Boltzmann equation in r2SCAN predicts that Ga3O4 (C2/m) (temperature: 300) has a lattice thermal conductivity (κxx + κyy + κzz)/3 at room temperature (r2SCAN, BTE) of 14.00 W m-1 K-1, a κ_lat along the lowest-conductivity axis (T = 300 K, r²SCAN) of 6.56 W m-1 K-1, a ratio of the largest to the smallest principal lattice thermal conductivity at room temperature calculated with r2SCAN of 3.5, a mean relative phonon linewidth at room temperature (r2SCAN) of 1.3 % and a wave-like tunneling fraction of the lattice thermal conductivity at room temperature from the Boltzmann transport equation with r2SCAN of 2.00 %.
derived from AMSET without the carriers' screening of phonons (r2SCAN's bands fitted to HSE06's, with spin-orbit coupling), and from the phonons' Boltzmann equation (r2SCAN) gives Ag2HgSiTe4 (Pmn21) a dimensionless figure of merit at 600 K, optimized over hole concentration, with the phonon thermal conductivity scaled from 300 K of 0.71.
r2SCAN+rVV10 gives K3Mg2NaO8Si2 (P-4) a formation enthalpy of -2.7 eV/atom.
r2SCAN with the coupling to phonons predicts that Y2GaP (Cmcm) has a Sommerfeld constant from r2SCAN with any spin-orbit coupling correction included of 5.24 mJ/(mol K²).
r²SCAN gives AsO5RuTh3 (102) (P4/nmm) a work function of 2.8 eV.
GGA-PBEsol predicts that S5Sc4SiY2 (131) (C2/m) has a work function of 3.0 eV.
r²SCAN predicts that the (10-11) surface of RuAs (P63/mmc) has a work function of 4.8 eV.
r2SCANh, of the electrons alone, at long wavelengths gives Mg2O8Ti3 (P63mc) a linear birefringence of 0.417 and a n of 2.079.
an optimally tuned hybrid (PBE-based) gives Hg3O6V2 (P-1) a tuned short-range Fock exchange fraction α of 34.1 % and a spread of the Wannier function used for tuning of 3.68 Å².
r²SCAN gives NbO4Rh (I41md) a formation enthalpy of -2.1 eV/atom.
HSE predicts that YGeSbTe4 (Cm) has a computed minimum vertical gap between the valence and conduction bands of 0.91 eV.
Boltzmann equation in r2SCAN gives BaCaSn2Te2O12 (P312) (temperature: 300) a lattice thermal conductivity (κxx + κyy + κzz)/3 at room temperature (r2SCAN, BTE) of 5.36 W m-1 K-1, a κ_lat along the lowest-conductivity axis (T = 300 K, r²SCAN) of 2.22 W m-1 K-1, a ratio of the largest to the smallest principal lattice thermal conductivity at room temperature calculated with r2SCAN of 3.1, a mean relative phonon linewidth at room temperature (r2SCAN) of 1.0 % and a wave-like tunneling fraction of the lattice thermal conductivity at room temperature from the Boltzmann transport equation with r2SCAN of 6.47 %.
r²SCAN gives AlLi4Zn3 (P-4m2) a ρ of 3.60 g/cm3, a ΔE vs. competing phases of -1 meV/atom, a cohesive energy of the solid of 2.01 eV/atom and an electronic density of states at the Fermi level N(EF) of 0.26 per eV per atom.
r²SCAN gives BeCr3N (Cmcm) a G of 119 GPa and a Young's modulus of 270 GPa.
r2SCAN with independent particles and HSE06's gap predicts that AlAuMg2O4 (P2/m) has a difference in optical absorption threshold between polarizations of 2.28 eV, an independent-particle electronic dielectric constant of 4.86, a photovoltaic efficiency limit for an absorber thickness of 500 nm of 5.2 % and an absorption coefficient at 589 nm of 0.00 per μm.
a learned potential, in random cells that it relaxed and DFT didn't gives Al4C7Si4 (R-3m) (pair: Al Si) an ordering energy ΔE_ord from a machine-learned interatomic potential, in cells optimised with that potential and not with DFT of 132 meV/atom.